Computed values

| Crystal | Symmetry | Case | Theory | Remark | net magnetic moment μ [μB per atom] |
|---|---|---|---|---|---|
| CaMnSe₃ | I4/m | -0.75% biaxial strain in the (110) plane | GGA-PBE | not the ground state; doubtful: the cell's symmetry or starting geometry may have kept it from a lower structure | 0.00 |
| La3GdPt4Bi4 | P-43m | +1.5% uniaxial strain along [001] | GGA-PBE | - | 0.58 |